DFT results

1. Ba$_{2}$Cu$_{5}$F$_{14}$ [C2/c]: r²SCAN energy above hull 0.0 meV/atom, cohesive energy 4.23 eV/atom, density 5.14 g/cm³
2. CoFeMnTa [F-43m]: r²SCAN nearest neighbours (Mn–Fe) 2.56 Å, nearest neighbours (Ta–Co) 2.56 Å, nearest neighbours (Ta–Fe) 2.56 Å
3. Cl$_{6}$K$_{2}$SbTl [R3]: r2SCAN+rVV10 hole mass (in the ab plane) 0.57 m_e, hole mass (along c) 0.71 m_e
4. IrNa$_{4}$O$_{4}$ [I4/m]: r²SCAN bulk modulus 53 GPa
5. Rb2KZn2F7 [I4/mmm, no. 139]: r²SCAN formation energy -2.8 eV/atom
6. AlNb$_{5}$Ta$_{6}$ [Immm]: r²SCAN states at Fermi level with spin-orbit coupling 1.15 per eV per atom, cohesive energy with spin-orbit coupling 6.74 eV/atom
7. F$_{2}$Fe$_{2}$O$_{12}$P$_{3}$Sr$_{2}$ [P-1]: r2SCAN+U electrons per atom (filled shells, F 2p) 5.8, band centre from the valence band top (filled shells, F 2p) -2.90 eV
8. S$_{3}$SnTl [P-1]: r2SCAN+rVV10 electron effective mass 0.61 m_e